Calculated properties

Sr₃MoO₆ [P2₁/c, No. 14], +2% biaxial strain parallel to (100), zero out-of-plane strain by CHGNet 0.3.0 (machine-learned potential) -> strain energy 8.173 meV per atom, ⟨σ∥⟩ (tension positive) 4.151 GPa
InSe [I4/mmm], -0.5% biaxial strain in the (001) plane by PET-OMat-S (machine-learned potential) -> strain energy 0.363 meV per atom, ⟨σ∥⟩ (tension positive) -0.456 GPa
C₂₀H₁₆Br₂ [P1̄, No. 2], (001) plane strained biaxially by -0.75% by r²SCAN+D3(BJ) -> strain energy 0.046 meV per atom, ⟨σ∥⟩ (tension positive) -0.155 GPa
MgCl2, sheet, -0.5% biaxial strain in its plane by PET-MAD-S 1.6 (machine-learned potential) -> strain energy 0.315 meV per atom, average in-plane stress (tensile positive) -0.266 N/m
SrMg₂Hg₂ [I4/mmm, No. 139], +2.4% biaxial strain parallel to (100), zero out-of-plane strain by MACE-MPA-0 (machine-learned potential) -> strain energy 6.080 meV per atom, ⟨σ∥⟩ (tension positive) 1.415 GPa
W₂O₅ [C2/c, No. 15], (001) plane strained biaxially by -3% by PET-MAD-S 1.6 (machine-learned potential) -> strain energy 22.41 meV per atom, ⟨σ∥⟩ (tension positive) -9.051 GPa
MgSn₅O₆ [P4mm, No. 99], +2% biaxial strain parallel to (001), zero out-of-plane strain by MACE-MPA-0+D3(BJ) (machine-learned potential) -> strain energy 7.641 meV per atom, ⟨σ∥⟩ (tension positive) 3.253 GPa
Al2GaPAs2 [Imm2], +4.5% shear strain between [100] and [001] by GFN1-xTB (tight binding) -> strain energy 5.918 meV per atom, shear stress component 1.911 GPa
Hg₃ZnS₂Se₂ [Cmm2, No. 35], -1% [100] uniaxial strain by PET-OMat-S+D3(BJ) (machine-learned potential) -> strain energy 0.383 meV per atom, longitudinal stress in uniaxial tension (+) or compression (−) -0.468 GPa
TiSi2-type RuAl₂, (001) plane strained biaxially by +1% by DFT (PBEsol) -> strain energy 3.062 meV per atom, ⟨σ∥⟩ (tension positive) 3.497 GPa
Fe2YO [Imma], -1.5% uniaxial strain along [010] by DFT (PBEsol) (remark: doubtful) -> strain energy 4.143 meV per atom
CoNi₃GeSi₃ [R3, No. 146], (0001) plane strained biaxially by -1.5% by SevenNet-l3i5 (machine-learned potential) -> strain energy 3.273 meV per atom, ⟨σ∥⟩ (tension positive) -2.954 GPa
SnSi₄Ge₄C [Cm, No. 8], (100) plane strained biaxially by +2.25% by DFT (PBEsol) -> strain energy 10.73 meV per atom, ⟨σ∥⟩ (tension positive) 3.772 GPa
Na₂O [Fd3̄m, No. 227], (111) plane strained biaxially by -1% by DFT-LDA -> strain energy 0.518 meV per atom, ⟨σ∥⟩ (tension positive) -0.211 GPa
U3O8 [P-31m], +3.6% shear strain between [1-100] and [11-20] by CHGNet 0.3.0 (machine-learned potential) -> strain energy 3.116 meV per atom, shear stress component 2.026 GPa
Ca6SnSiO2 [P4/mmm], -1.2% biaxial strain in the (110) plane by SevenNet-l3i5 (machine-learned potential) -> strain energy 2.193 meV per atom, ⟨σ∥⟩ (tension positive) -1.383 GPa